Calculated properties

Calculations on the O atom (of those within 4 Å) whose 1s level changes most at an O vacancy (charge 0) in In2O3 in the amorphous state with r2SCAN ΔSCF (remark: not checked against measurements; a learned potential made the glass; most sites may ionize in a larger cell; some sites aren't minima in HSE06; some sites include a lasting rearrangement of the glass) yield a core-level O 1s binding-energy shift (relative to its element's mean in the defect-free film, mean over 21 sites) of 0.06 eV, a core-level O 1s binding-energy shift (relative to its element's mean in the defect-free film, lowest of 21 sites) of -0.34 eV, a core-level O 1s binding-energy shift (relative to its element's mean in the defect-free film, highest of 21 sites) of 0.54 eV, a scatter (1σ) of the core-level O 1s binding-energy shift (over 21 sites) of 0.28 eV, a core-level O 1s binding-energy shift (relative to its element's mean in the defect-free film, mean over the 8 sites where it's bonded to 3 In) of -0.08 eV and a core-level O 1s binding-energy shift (relative to its element's mean in the defect-free film, mean over the 13 sites where it's bonded to 4 In) of 0.14 eV.
With RPBE on rescaled r2SCAN geometries, we obtain for B trapped at a vacancy of Al in platinum dialuminide [No. 225] (B next to 3 Pt and 3 Al, including the vacancy's formation, B taken from α-rhombohedral B, removed Al referred to the pure element) (remark: not checked against measurements) a solution energy (without zero-point energy) of 2.64 eV.
With rev-vdW-DF2, we obtain for an ordered monolayer of the phosphonic acid C18H39O3P (R-PO(OH)2 → RPO3* + H2, R = octadecyl) on adsorbate-free Ru(0001) surface (3.97 molecules per nm², 1 per cell) (remark: this kind of calculation missed its lab check; such changes were mostly too negative) a change in work function on coating of -1.15 eV.
Calculations on a surface Cl atom (bonded to Si of the adsorbate; 1.7 Å above the adsorbate-free surface's top heavy atom) beside reacted SiH2 (turned into ClH2Si (with Cl from the slab, on Si)) on silicon (100) surface in the 2×1 reconstruction with one chlorine atom bonded to each dimer atom (coverage 0.85 per nm²) with HSE06 ΔSCF on r2SCAN+rVV10 geometries (remark: its lab check passed, but had no case like this; other products may be lower) yield a core-level Cl 2p3/2 binding energy (from the vacuum level of the adsorbate-free surface, calibrated to one measured line) of 204.80 eV.
Calculations on tin diffusion via vacancies in niobium trialuminide [No. 139] (on Al's site, paired with a vacancy of Al) with PBEsol on r2SCAN geometries (remark: the same calculation in r2SCAN missed its lab check) yield an activation energy of diffusion at a fixed vacancy concentration of 0.54 eV.
Calculations on the sublimation 1/2 Li2(hmds)2(C5H10O)2(s) → LiC11H28NOSi2(g) (C5H10O has SMILES C1CCOCC1) (molecular crystal, space group P21/c, 4 formula units per primitive cell) with rev-vdW-DF2 (remark: this method missed its lab check on differences between like compounds; this functional's sublimation energies depend on the pseudopotentials) yield a static sublimation energy (no vibrations) of 171.2 kJ/mol and a sublimation enthalpy at 298 K (estimated as the static energy minus 2RT) of 166.2 kJ/mol.
Calculations on a calcium substitutional on bismuth (CaBi) in Aurivillius-phase SBT [No. 36] with DD-RSH-CAM (remark: this method missed its lab check) yield a highest stable charge of 1 e and a lowest stable charge of -1 e.
Calculations on a C atom (in C5H7O2; bonded to 3 H and C; one of 2 alike) of reacted acetylacetone (enol) (split into C5H7O2 (on Hf) and H (on O)) on bare, unpassivated amorphous HfO2 (coverage 0.84 per nm²) with PBEsol ΔSCF on r2SCAN+rVV10 geometries (remark: its lab check passed, but had no case like this; one small patch, and a learned potential made the glass; other products may be lower) yield a core-level C 1s binding energy (from the vacuum level of the adsorbate-free surface, calibrated to one measured line) of 290.95 eV.
Calculations on the gas-phase reaction Hf(nPr)(OMe)3 → Hf(OMe)3 + nPr with a collision-limit estimate on CCSD(T)//PBE0-D3(BJ) (remark: not checked against measurements) yield a log10 of an upper bound on the high-pressure rate constant in s⁻¹ (200 °C) of -13.0, a log10 of an upper bound on the high-pressure rate constant in s⁻¹ (300 °C) of -7.1 and a log10 of an upper bound on the high-pressure rate constant in s⁻¹ (400 °C) of -3.0.
With CCSD(T)//ωB97X-D3(BJ), we obtain for the gas-phase dissociative ionization e⁻ + LaCl2(NEt2) → LaCl(NEt2)⁺ (rearranged) + Cl + 2 e⁻ (remark: not checked against measurements) a thermochemical threshold energy at 0 K of 10.33 eV.
Calculations on near-interfacial H_i defect in an a-La2O3/a-SiO2 stack (5.5 Å into the amorphous La2O3 from interface 1, bonded to 1 La + 1 O at charge +2, bonded to 4 La at charge -1) with HSE (remark: one site in one model; a metastable level; the glass itself may hold the carrier; includes a wider rearrangement of the stack; the H stays a proton, with its electrons on the stack's own atoms; not converged with the cell's size; its depth differs with its charge; this method missed its lab check) yield a transition level above valence band of amorphous La2O3 (+1/0) of 4.47 eV, a transition level below conduction band of amorphous La2O3 (+1/0) of 0.25 eV, a transition level above valence band of amorphous SiO2 (+1/0) of 6.62 eV and a transition level below conduction band of amorphous SiO2 (+1/0) of 0.85 eV.
With harmonic transition-state theory on RPBE//rev-vdW-DF2, we obtain for the reaction Ni(iPr-amd)2* → Ni(CH3CH(CH3)NC(CH2)NCH(CH3)CH3)(iPr-amd)* + H* on Ni/Si-terminated NiSi(111) precovered with 3.9 I per nm² (1.54 nm² cell, iPr-amd: N,N'-diisopropylacetamidinate) (remark: the barrier may be too high, as the path starts above the reactants' lowest state; may be too fast, as any rise to the separated fragments isn't counted; the reactant is unbound in this method, so this means little) a log10 of the forward rate constant in s⁻¹ (200 °C) of -5.5, a log10 of the forward rate constant in s⁻¹ (300 °C) of -2.4 and a log10 of the forward rate constant in s⁻¹ (400 °C) of -0.1.